[r²SCAN] carbon substituting for oxygen near the interface of amorphous HfO2 on amorphous In3GaZn2O8, at a depth of 2.5 Å in amorphous In3GaZn2O8 from interface 1 (remark: one site in one model; one charge is only metastable; includes a wider rearrangement of the stack; its depth differs with its charge; the same calculation in HSE06 missed its lab check): transition level above valence band of amorphous In3GaZn2O8 (+4/+3) = 2.44 eV, transition level above valence band of amorphous In3GaZn2O8 (+2/+1) = 2.63 eV
[r²SCAN] N-decorated O vacancy near the interface of amorphous Al2O3 on amorphous In3GaZn2O8, at a depth of 2.6 Å in amorphous In3GaZn2O8 from interface 1 (remark: one site in one model; the glass itself may hold the carrier; the defect moves or rebonds away from this site; includes a wider rearrangement of the stack; an unsure charge correction; the same calculation in HSE06 missed its lab check): transition level above valence band of amorphous In3GaZn2O8 (+5/+4) = 0.68 eV